Simulation summary

With PBEsol, we obtain for orthorhombic Li2TlAsSe2S2 (space group Fmm2) a mean distance from Se to its nearest neighbour of 2.345 Å.